Simulation summary

At the transition-state theory on PBE0-D3(BJ) level, the gas-phase reaction Al(iPr)3 + HF → Al(iPr)2F + C3H8 (remark: not checked against measurements; the reactants first form a complex; the barrier from the reactants' complex may be much higher) shows a log10 of the rate per molecule in s⁻¹ under 100 Pa of the co-reactant (200 °C) of 5.1, a log10 of the rate per molecule in s⁻¹ under 100 Pa of the co-reactant (300 °C) of 4.6 and a log10 of the rate per molecule in s⁻¹ under 100 Pa of the co-reactant (400 °C) of 4.3.
At the ωB97X-D3(BJ) level, gas-phase ligand exchange between SiF$_4$ and BH$_3$ to form SiHF$_3$ and BH$_2$F shows a Si-H distance (new bond in the first product) of 1.46 Å, a Si-H Mayer bond order (new bond in the first product) of 0.97, a Hirshfeld charge on the Si in the first product of 0.61 e, a B-F distance (new bond in the second product) of 1.32 Å, a B-F Mayer bond order (new bond in the second product) of 1.21 and a Hirshfeld charge on the B in the second product of 0.26 e.
According to r2SCAN+rVV10, a surface W atom (bonded to H and 10 W, and to N of the adsorbate; 0.1 Å above the adsorbate-free surface's top heavy atom) beside reacted NH2 (split into NH (on W) and H (on W)) on bare W(110) surface (coverage 0.88 × 10¹⁴ cm⁻²) (remark: other products may be lower) has a bond length W-H of 1.91 Å, a shortest bond length W-W of 2.72 Å, a longest bond length W-W of 3.18 Å and a bond length W-N (to the adsorbate) of 2.13 Å.
At the r²SCAN level, an O atom (bonded to 4 In at 2.07 to 2.32 Å) in amorphous oxide with a metal composition of In:Ga:Zn = 2:2:1 (quenched structure 7, no defects) (remark: such values missed their lab check; a learned potential made the glass) shows a quadrupole coupling C_Q of ¹⁷O of 1.41 MHz and a field-gradient asymmetry η of 0.82.
At the rev-vdW-DF2 level, an ordered monolayer of the thiol C6HF5S (R-SH → RS* + H*, R = pentafluorophenyl, H* on a surface anion) on bare Cu2O(111) (2.15 molecules per nm², 2 per cell) (remark: this kind of calculation missed its lab check; such tilts were far too large; a non-stoichiometric surface may be more stable; includes a rearrangement of the surface) shows a mean tilt of the tails from the surface normal of 52 degrees.
At the r2SCAN+rVV10 level, a surface Rh atom (bonded to 9 Rh, and to Cl and Ti of the adsorbate; 0.1 Å above the adsorbate-free surface's top heavy atom; one of 2 alike) beside the adsorbed product of the step TiCl4 → TiCl3* + Cl* on bare Rh(111) (coverage 1.01 per nm²) (remark: the product may have lower forms) shows a shortest bond length Rh-Rh of 2.65 Å, a longest bond length Rh-Rh of 2.77 Å, a bond length Rh-Cl (to the adsorbate) of 2.44 Å and a bond length Rh-Ti (to the adsorbate) of 2.87 Å.
At the r2SCAN+rVV10 level, initially adsorbate-free monoclinic ZrO$_2$(-111) after uptake of 5.3 HCl per nm² (simulation cell with a 1.33 nm² cross-section parallel to the surface) (remark: a rebuilt layer, which a real surface needn't reach) shows a number of broken back bonds in the cell of 4.
According to r2SCAN + Boltzmann transport with a constant mean free path, AuSn$_2$ [Pbca, orthorhombic] (r2SCAN-relaxed structure, a < b < c) (remark: this method missed its lab check; the mean Hall coefficient's sign depends on the scattering that is assumed; the bands' parts of the mean Hall coefficient nearly cancel, so unequal scattering could change even its sign) has an ordinary weak-field Hall coefficient at 295 K (negative if electron-like) (field along a) of 8.86 ×10⁻¹⁰ m³/C, an ordinary weak-field Hall coefficient at 295 K (negative if electron-like) (field along b) of 4.20 ×10⁻¹⁰ m³/C, an ordinary weak-field Hall coefficient at 295 K (negative if electron-like) (field along c) of -7.04 ×10⁻¹⁰ m³/C and an ordinary weak-field Hall coefficient at 295 K (negative if electron-like) (averaged over directions) of 2.01 ×10⁻¹⁰ m³/C.
At the r2SCAN ΔSCF on r2SCAN+rVV10 geometries level, a C atom (in C12H13Ru; bonded to 2 H and 2 C; one of 2 alike) of reacted (benzene)(1,3-cyclohexadiene)ruthenium (split into C12H13Ru (on Ru) and H (on Ru)) on bare Ru(0001) surface (coverage 0.99 × 10¹⁴ cm⁻²) (remark: not checked against measurements; other products may be lower; the hole is probably overscreened in this small cell; a charge-transfer final state, so the main line may lie higher) shows a core-level C 1s binding-energy shift (relative to C bonded to 2 H and 2 C in gaseous Ru(C6H6)(chd), after adding the adsorbate-free surface's work function) of 0.32 eV and a final-state (screening) part of the C 1s shift (relative to C bonded to 2 H and 2 C in gaseous Ru(C6H6)(chd), after adding the adsorbate-free surface's work function) of -1.59 eV.
At the r2SCAN+rVV10 level, tetragonal (P42/nmc) ZrO2 with Ce on 12.5% of the cation sites (clamped to the polar phase's (001) plane at 0% biaxial strain, in its own lowest orientation, one quasi-random Zr28Ce4O64 cell) (remark: not checked against measurements) shows a calculated band gap (counting any defect levels) of 2.60 eV.
At the r²SCAN level, a Zn atom (bonded to 4 O; 3.60 Å from the defect) (the lower in shift of 2 such) at an O vacancy (charge +2; the missing O was bonded to 2 In and 1 Zn; nearest metals In at 2.2 Å, In at 2.5 Å, Zn at 2.7 Å, Ga at 3.4 Å and Ga at 3.5 Å) in amorphous oxide with a metal composition of In:Ga:Zn = 1:3:2 (remark: not checked against measurements; a learned potential made the glass; includes a lasting rearrangement of the glass; without the cell's charged background, about 0.2 eV higher per unit of positive charge; with the core hole its sign may differ) shows an initial-state Zn 1s binding-energy shift (relative to its element's mean in the defect-free film) of -0.07 eV and an initial-state Zn 1s binding-energy shift (relative to the same atom without the defect) of -0.07 eV.
According to DD-PBE0, amorphous indium gallium zinc oxide (In:Ga:Zn = 10:1:1 in atomic ratio) with interstitial oxygen (site that forms a peroxide in charge state 0, with O–In bond lengths of 2.13 and 2.20 Å for one O and 2.14, 2.29 and 2.47 Å for the other) (remark: a learned potential made the glass; not checked against measurements, and a related check on crystals missed; a single hole may be bound too weakly; one site in one model) has an effective correlation energy U of -0.11 eV.
According to PBEsol, polar orthorhombic (Pca21) Hf0.5Zr0.5O2 with V on 12.5% of the cation sites and N on 6.25% of the anion sites (stress-free, one quasi-random Hf14Zr14V4O60N4 cell) (remark: not checked against measurements; uncertain, as one strain is very soft) has a Hill bulk modulus of 168 GPa and a Hill shear modulus of 75 GPa.
At the r²SCAN level, the Ru adatom on Os$_2$Al$_3$-structured Ru$_2$Al$_3$(112) with mixed Al–Ru termination (bulk-truncated surface, most stable termination) (remark: this method missed its lab check on pure metals' adatoms; uses lower magnetic states in which it wasn't relaxed; this ideal face wouldn't be stable in equilibrium) shows a migration barrier (along [-110]) of 1.39 eV and an activation energy of diffusion, formation plus migration (along [-110], stoichiometric crystal at 300 °C) of 2.44 eV.
According to r2SCAN+rVV10 on rev-vdW-DF2 geometries, one In atom on free-standing monolayer 1H-TaS2 with one S vacancy in the upper face (remark: not checked against measurements; noisy, as this method makes the sheet falsely magnetic) has a barrier to pass through the sheet from where it lands (from above) of 4.29 eV and a barrier to pass through the sheet from where it lands (from below) of 4.48 eV.
According to HSE06 (partly with r2SCAN force constants) + T-matrix and Boltzmann transport, C on O's site in monoclinic HfO2 [P21/c] (threefold O site, charge +4, C relaxed off the site, like an interstitial beside a vacancy, no free-carrier scattering, 1e20 defects/cm³, axes a < b < c) (remark: the same calculation in r2SCAN missed its lab check on dopants that give free carriers; the defect's scattering is probably a little low; the host's anharmonic force constants fit less well than usual) has a lattice thermal conductivity at 300 K (along a) of 9.18 W/(m K), a lattice thermal conductivity at 300 K (along b) of 9.59 W/(m K) and a lattice thermal conductivity at 300 K (perpendicular to a and b) of 8.12 W/(m K).
At the RPBE//rev-vdW-DF2 level, Ir(111) with adsorbed Zn(C$_2$H$_5$)Cl (remark: the same calculation in rev-vdW-DF2 missed its lab check on binding energies; a bond is so stretched that an adsorbate may be little more than its pieces; some starts fell apart, so it may be short-lived) shows a harmonic free energy of adsorption at 10 Pa (200 °C) of 0.63 eV, a harmonic free energy of adsorption at 10 Pa (300 °C) of 0.86 eV and a harmonic free energy of adsorption at 10 Pa (400 °C) of 1.10 eV.
At the r2SCAN with HSE06 band edges level, a Se-for-O substitution in B-ditantalum pentoxide (Wyckoff position 8f, coordinated by 2 Ta at 1.92 Å on average) (remark: an unsure finite-size correction; the host's gap is unsure) shows a transition level above valence band (+6/+4) of 1.83 eV and a transition level below conduction band (+6/+4) of 2.91 eV.
At the harmonic transition-state theory on RPBE//rev-vdW-DF2 level, O transfer to the surface (RuO$_4$* → RuO$_3$* + O*) on the Al-terminated RuAl(100) slab with a preadsorbed Ru layer of 22.3 atoms nm⁻² (1.07 nm² of surface per periodic cell) (remark: the surface itself rearranges; the layer rearranges into a lower form than its reference; the layer is metastable; may be too fast, as any rise to the separated fragments isn't counted) shows a log10 of the reaction probability per collision from the gas (300 °C) of 0.0.
According to rev-vdW-DF2, CH$_2$CCH$_2$ on β-Mo$_2$N(001) with both Mo and N atoms in the terminating layer has a shortest bond from adsorbate C to surface Mo of 2.16 Å, a shortest bond from adsorbate H to surface Mo of 2.06 Å, a longest C-H bond length within the adsorbate of 1.15 Å and a longest C-C bond length within the adsorbate of 1.46 Å.
At the ωB97X-D3(BJ) level, gaseous ClF3 (name: chlorine trifluoride) shows a Hirshfeld charge on the Cl atom of 0.46 e, a least positive Hirshfeld charge on one F atom of -0.21 e and a most positive Hirshfeld charge on one F atom of -0.05 e.
At the scalar-relativistic r2SCAN level, an isolated neutral Al–Cd atom pair (lowest-lying electronic state obtained) shows an energy of the next electron configuration found above the lowest (0.3 Å apart) of 0.47 eV, an energy of the next electron configuration found above the lowest (0.35 Å apart) of 0.78 eV, an energy of the next electron configuration found above the lowest (0.4 Å apart) of 0.71 eV, an energy of the next electron configuration found above the lowest (0.8 Å apart) of 0.35 eV, an energy of the next electron configuration found above the lowest (1.2 Å apart) of 0.74 eV and an energy of the next electron configuration found above the lowest (1.3 Å apart) of 0.49 eV.
At the r2SCAN+rVV10 level, the band of the O-H stretch of OH bonded to Si (2 modes per cell) at the reacting site before the step Hf-O-H* + HfCl4 → Hf-O-HfCl3* + HCl (earlier: HfCl4 binds at O-H and loses Cl as HCl, then H2O replaces the grafted group's Cl with OH, releasing HCl (three times)) on (101)-oriented alpha-cristobalite SiO$_2$ with 4.9 Q3 Si-OH surface sites per nm² (cell covering 1.6 square nanometres) (remark: such values missed their lab check in r2SCAN+rVV10) shows a harmonic wavenumber (intensity-weighted mean) of 3784 cm-1, an anharmonic wavenumber (Morse estimate) of 3595 cm-1 and a harmonic wavenumber with D in place of H of 2756 cm-1.
At the HSE06 level, a regular Si-O bond near the interface of SiO2 on Si0.75Ge0.25(001) strained to Si (0.8 Å into the amorphous SiO2 from interface 1, total charge 0, reaction: Si-O + H2 → Si-H + H-O) (remark: one path at one site in one model; not checked against measurements) shows a forward barrier of 3.00 eV, a reverse barrier of 0.71 eV and a reaction energy (final less initial state) of 2.28 eV.